Simulation summary

HgCuAgGeS₄ (space group I4̄, #82) by hybrid DFT (HSE06) -> calculated Eg^dir 1.04 eV, calculated E_gap with SO coupling 1.02 eV
SnCs₂Ge₃O₉ (space group P6₃/m, #176) by hybrid DFT (HSE06) -> calculated Eg^dir 4.86 eV, calculated E_gap with SO coupling 4.68 eV, calculated density 5.05 g/cc, energy relative to competing phases -41 meV atom⁻¹
Cu2TcI6 (space group R-3) by hybrid DFT (HSE06) -> calculated Eg^dir 1.22 eV
PtK₂Te₂ (space group Immm, #71) by hybrid DFT (HSE06) -> calculated Eg^dir 2.17 eV, calculated E_gap with SO coupling 1.41 eV
brucite (MgO₂H₂) by HSE06+D3 -> calculated Eg^dir 6.56 eV, calculated density 2.51 g/cc, energy relative to competing phases -5 meV atom⁻¹ [experimental value: density 2.368 g/cm³ (brucite, X-ray density)]
ordered Cd₀.₈Zn₀.₂S (space group R3m, #160) by hybrid DFT (HSE06) -> calculated Eg^dir 2.20 eV, calculated E_gap with SO coupling 2.18 eV
Y2ZnS4 (space group Fd-3m) by r2SCANh -> calculated Eg^dir 1.69 eV, calculated density 3.74 g/cc, energy relative to competing phases 58 meV atom⁻¹
SnCs₂Te₄ (space group Pnma, #62) by hybrid DFT (HSE06) -> calculated Eg^dir 1.24 eV, calculated E_gap with SO coupling 1.11 eV